Computed values

HSE06 predicts that URuB$_4$ (#65) has a calculated band gap of 0.00 eV.

PBEsol predicts that a neutral Cr vacancy in CrAl2 (Cmcm) (48-atom cell) has a D(E) averaged from about 0.4 eV below to about 0.4 eV above E$_F$ of 0.523 states/eV per atom, a spin polarization ratio near the Fermi energy of -3.31 %, a total spin moment m$_s$ of the cell of 2.301 μB and a maximum atom-resolved spin moment of 1.941 μB.

PBEsol gives Sr$_6$PtBi$_2$ (#189) (remark: without LO-TO splitting) a top zone-centre optical mode of 151 cm^-1.

r2SCAN gives the (110) surface of PtAg5 (P4/mmm) (8.0 Å film) a workfunction of 4.40 eV.

optPBE-vdW predicts that antiperovskite Y$_3$SnC has a D(E) averaged from about 0.4 eV below to about 0.4 eV above E$_F$ of 0.439 states/eV per atom.

rVV10 predicts that a 2D form of Te$_2$Se (#160) (2 layers) has an energy of cleavage of 0.48 J/m².

PBEsol predicts that Nb on the vanadium site in VW$_2$Si$_6$ (#139) (1 in 4) has a D(E) averaged from about 0.4 eV below to about 0.4 eV above E$_F$ of 0.247 states/eV per atom.

r2SCAN+SOC gives Zr6RuS (P-1) (remark: doubtful: it includes the strain energy of another functional's geometry) an E$_f$ of -0.53 eV per atom.

PET-OMAD-S (machine-learned potential) gives In5N4P (R3m) (remark: without LO-TO splitting) a top zone-centre optical mode of 562 cm^-1.

LDA gives a (001)-oriented GeSi$_5$ surface (#11) (9.5 Å film, hydrogen-capped) (remark: doubtful: it includes the strain energy of another functional's geometry) a surface energy referenced to the bulk and molecular H$_2$ of 0.105 J/m².

r2SCAN predicts that neutral antisite Ba on the Rh sublattice (5-fold site) in BaRh$_6$Ge$_4$ (#187) (33-atom cell) has an average displacement of first-nearest-neighbor atoms away from the defect site of 0.346 Å and a maximum displacement of a host atom from its unrelaxed position of 0.506 Å.

optPBE-vdW predicts that Li on the Au site in Sc$_5$Co$_2$Au (#69) (1 in 4) (remark: doubtful: it includes the strain energy of another functional's geometry) has a substitutional energy of 2.32 eV.

In the lab, undoped TlBr (cubic, Pm-3m) shows a band gap of 2.68 eV (298 K). evGW0@r2SCAN gives Hg on the Tl site in TlBr (#194) (1 in 18) (remark: doubtful) a calculated largest gap near E$_F$ of 1.631 eV.

MACE-MPA-0 (machine-learned potential) predicts that a (010)-oriented La$_3$Co$_2$Ga$_3$ surface (#12) (4.4 Å film) has an E$_{surf}$ of 1.11 J/m².

HSE06 predicts that Sr$_2$LaF$_8$ (#71) (remark: doubtful: it includes the strain energy of another functional's geometry) has an E$_f$ of -3.62 eV per atom.

r2SCAN gives Cu on the Ti site in γ-TiAl (1 in 16) a substitutional energy of 0.89 eV.